Computed values

* low-density amorphous InGaZnO4 (4.75 g/cm³), Zn atom (bonded to 4 O at 1.93 to 2.04 Å), sample 4, generated by quenching, no defect introduced: r²SCAN with semicore states (remark: such values missed their lab check; a learned potential made the glass) quadrupole coupling C_Q of ⁶⁷Zn 47.8 MHz